| compound | system | functional | ionization energy [eV] |
|---|---|---|---|
| molybdenum(IV) sulfide (MoS2) | two-dimensional structure, bilayer, one layer rotated by 180°, S directly above S | r2SCAN+rVV10 | 5.88 |